Computed values

crystal, space group, theory, remark, isotropic aggregate VS [km s⁻¹], θD from elastic constants [K]
ScNbS4, P2/c, GGA-PBEsol, -, 2.103, 263.5
tetragonal FeMo5Ge2, #115, PET-OMat-S (machine-learned potential), -, 3.089, 420.8
orthorhombic Zn4SSe2Te, #38, DFT-LDA, -, 2.385, 281.8
RbMgAsBrCl5, P1, GGA-PBEsol, -, 1.562, 167.6
Zn2CdHg3O6, P1, MACE-MPA-0+D3(BJ) (machine-learned potential), -, 1.333, 180.4
Ti2MnB6, R-3m, GGA-PBEsol, -, 6.625, 1079
orthorhombic Ba4CuAg7, #42, SevenNet-0 (machine-learned potential), -, 1.544, 164.5
trigonal ZrNiCuAl, #164, GGA-PBEsol, -, 3.256, 442.1
rhombohedral RbSrCaO6I, #146, GGA-PBEsol, -, 2.602, 342.2
monoclinic ordered Ga0.4Al0.6Sb, #5, r²SCAN, -, 2.656, 284.8
monoclinic Sr2CaSSe2, #15, PET-OMat-S (machine-learned potential), -, 2.754, 296.9
orthorhombic ordered Nb0.5Ta1.5Si, #42, GGA-PBEsol, -, 3.081, 406.8
orthorhombic LaInSe2, #31, GGA-PBEsol, -, 2.183, 244.7
monoclinic ordered SiSe1.5S0.5, #5, PET-OMAD-S+D3(BJ) (machine-learned potential), doubtful: it relaxed to a cell whose proportions differ from the given one's by over 8%, 2.227, 259.9
CaAuMnSi2, I-4m2, HSE, -, 2.856, 356.0
monoclinic Ca6Se4S, #5, MACE-MPA-0+D3(BJ) (machine-learned potential), -, 3.015, 333.3
orthorhombic NaCaClBr2, #63, GGA-PBEsol, -, 1.621, 180.4
monoclinic Cd4Hg2Se2TeS3, #5, SevenNet-0+D3(BJ) (machine-learned potential), -, 1.282, 142.3
orthorhombic Rb4Al3GaSi2Ge2, #44, GGA-PBEsol, -, 2.646, 281.0
monoclinic LuBS3, #12, GGA-PBEsol, -, 2.852, 368.1
tetragonal Fe2Pd5Pt, #139, EAM (force field), -, 2.269, 315.8
cubic Ba3MgO4, #221, GGA-PBEsol, -, 2.763, 345.4
orthorhombic CdPtAgAu5, #71, PET-OMAD-S (machine-learned potential), -, 1.297, 170.9
monoclinic Mg3TaNb2N6, #12, PET-OMat-S (machine-learned potential), -, 4.368, 655.4
tetragonal Ti6MoW3Al2, #107, EAM (force field), doubtful: it relaxed to a cell whose proportions differ from the given one's by over 8%, 2.676, 347.4
monoclinic BeCu2GeTe2Se2, #5, GGA-PBEsol, -, 2.314, 272.9
monoclinic ordered Cs0.25Rb0.75O, #5, MACE-MPA-0 (machine-learned potential), -, 1.524, 174.6
tetragonal Li4Mg2ZnCdAs4, #121, MACE-MPA-0 (machine-learned potential), -, 2.833, 346.8
monoclinic Zn2Cd3S3Te2, #5, PET-OMAD-S (machine-learned potential), -, 1.948, 221.0
tetragonal FeAgO4, #82, r²SCAN, -, 1.945, 266.1
orthorhombic GaVO4 (gallium vanadate), #63, r²SCAN, -, 3.772, 552.8
Pb2TiSiO6, P4/mmm, GGA-PBEsol, -, 3.574, 529.4